DFT results

1. α-cristobalite SiO2(101) with 2.4 OSiMe3 and 2.4 OH per nm², intact adsorbed iPrOH, coverage 0.61 per nm²: r2SCAN on r2SCAN+rVV10 geometries (remark: one of several forms of this termination) shift of the vacuum level by the adsorbate (relative to the adsorbate-free surface) -0.10 eV